Computed values

3C-SiC [F-43m], Cd on Si's site, charge -2, no free-carrier scattering, 1e20 defects/cm³; r²SCAN + T-matrix and Boltzmann transport (remark: this method missed its lab check on dopants that give free carriers; the defect's scattering is probably a little low; may not be converged in the phonon mesh); κL (300 K, defect IFC perturbation only) 317 W/mK